| crystal | space group | system | functional | remark | γ_surf [J/m²] | expt. |
|---|---|---|---|---|---|---|
| rhombohedral AuGaAl | R-3m | (11-20) slab, thickness t = 8.5 Å | GGA-PBEsol | - | 1.12 | - |
| tetragonal ordered Sc0.5In0.5N | P4/mmm | (1 1 0) slab, thickness t = 4.6 Å | GGA-PBE | doubtful: it includes the strain energy of another functional's geometry | 0.80 | - |
| rhombohedral KYS2 | R-3m | (11-20) slab, thickness t = 10.1 Å | r²SCAN+D3(BJ) | - | 0.93 | - |
| hexagonal HfMoP | P-62m | (10-10) slab, thickness t = 6.0 Å | GGA-PBE | - | 2.20 | - |
| Ga2Al2N3As | Cm | (010) surface, 6.8 Å film | SevenNet-0 (machine-learned potential) | - | 0.37 | - |
| TaNbRu2 | P4/mmm | (110) surface, 4.3 Å film | GGA-PBE | doubtful: it includes the strain energy of another functional's geometry | 2.44 | - |
| tetragonal CoCuAl2 | P4/mmm | (1 1 0) slab, thickness t = 6.1 Å | GGA-PBEsol | doubtful: it includes the strain energy of another functional's geometry | 1.82 | - |
| rock-salt RbH | Fm-3m | (1 1 0) slab, thickness t = 8.4 Å | GGA-PBE | doubtful: it includes the strain energy of another functional's geometry | 0.25 | - |
| beta-W | - | (1 1 1) slab, thickness t = 8.4 Å | GGA-PBE | doubtful: it includes the strain energy of another functional's geometry | 3.60 | W (Im-3m): mean surface energy = 2.8 J/m² (crystal-vapor) |
| trigonal Zr2NbN3 | P-3m1 | (10-10) slab, thickness t = 5.6 Å | PET-OMat-S (machine-learned potential) | - | 2.18 | - |
| hexagonal Hf3CN2 | P6_322 | (10-10) slab, thickness t = 9.4 Å | GGA-PBEsol | - | 3.36 | - |
| tetragonal Sc2YN3 | I4/mmm | (1 1 0) slab, thickness t = 4.6 Å | GGA-PBE | doubtful: it includes the strain energy of another functional's geometry | 1.02 | - |